Computed values

BCo2Fe (010) surface [Pnma], 13.0 Å thin film
functional: PBEsol
total magnetic moment per atom: 1.2 μB/atom